First-principles data

formula	symmetry	functional	elastic constant C<sub>11</sub> [GPa]	elastic constant C<sub>12</sub> [GPa]	elastic constant C<sub>44</sub> [GPa]
cubic bismuth cobalt oxide (Bi<sub>2</sub>Co<sub>2</sub>O<sub>7</sub>)	Fd-3m	r2SCAN+U	335	129	99.3